Calculated properties

Calculations on HfRu2Ge in P4/mmm, #123 with DFT-LDA yield a mean atomic volume of 14.4 Å3/atom.

With r2SCAN meta-GGA, we obtain for hexagonal-diamond germanium (-1.5% uniaxial strain along [1-100]) an E_strain of 2.725 meV/atom and a uniaxial tensile stress (negative in compression) of -2.297 GPa.

Calculations on CuIn2PSe2 in I-4m2, #119 with optB86b-vdW (remark: doubtful: it includes the strain energy of another functional's geometry) yield an E_f of -0.33 eV/atom.

With r2SCAN meta-GGA, we obtain for ScIn2AuO6 in P-1 a mean atomic volume of 12.1 Å3/atom.

Calculations on TiAu4Zn3 in P4/mmm, #123 with GGA-PBEsol yield an elastic stiffness constant C33 of 148.2 GPa, an elastic stiffness constant C44 of 60.25 GPa, a Poisson's ratio (Hill) of 0.419, an aggregate compressional wave velocity VP of 3.614 km s⁻¹, a polycrystalline transverse sound velocity of 1.353 km s⁻¹ and an elastic Debye temperature θD of 182.6 K.

Calculations on MgAgAl4 in C2/m, #12 (+1.6% biaxial strain in the (001) plane) with EAM (force field) yield an E_strain of 2.073 meV/atom and an avg. in-plane stress (+ = tension) of 1.100 GPa.

With GGA-PBEsol, we obtain for CsLiGeF6 in P312, #149 (+3% biaxial strain in the (0001) plane) a mean atomic volume of 17.5 Å3/atom.

With vdW-DF2, we obtain for Cs2RbMg3H9 in R-3m a mean atomic volume of 16.7 Å3/atom.

Calculations on Zn2HgAsI3 in Pm, #6 with BEEF-vdW yield an effective mass of electrons of 0.14 m0.

With GGA-PBEsol, we obtain for Sn2S3Se in Ima2, #46 (-3% biaxial strain in the (001) plane) (remark: without LO-TO splitting) a maximum zone-center phonon frequency (no LO-TO splitting) of 316 cm^-1.

Calculations on NbWSSe3 in P3m1, #156 with r2SCAN+D3(BJ) yield an a of 3.339 Å, a c-axis length of 12.79 Å, a ρ of 7.341 g/cm^3, an average nearest-neighbor distance of 2.522 Å, a distance from sulfur to the closest atom in its first coordination shell of 2.435 Å and a maximum distance from S to its first-shell neighbors of 2.435 Å.

With PET-OMat-S (machine-learned potential), we obtain for LiCa2PSe in P4/mmm, #123 (-4.5% biaxial strain in the (001) plane) a mean atomic volume of 24.3 Å3/atom.